Calculated properties

When the Pd-Ni-Sn compound PdNiSn$_{4}$ (P4/mmm) (+2.25% uniaxial strain along [001]) is calculated with LDA, the density of states within about 0.2 eV of the Fermi energy is 0.429 states/eV per atom.
When the Mg-Cu compound MgCu$_{5}$ (P$\bar{6}$2m) is calculated with LDA, the density of states within about 0.2 eV of the Fermi energy is 0.298 states/eV per atom.
When Ge2SnTe4 (C2/m) (-2.4% biaxial strain in the (001) plane, other dimensions held) is calculated with MS-B86bl, the density of states within about 0.2 eV of the Fermi energy is 0.374 states/eV per atom.
We ran PBEsol on the vanadium lead germanide VPbGe (P3$_{1}$12) and found that its density of states within about 0.2 eV of the Fermi energy is 0.744 states/eV per atom, its spin polarization near E$_{F}$ is 23.52 % and its largest single-site spin moment (m$_{max}$) is 0.361 μB.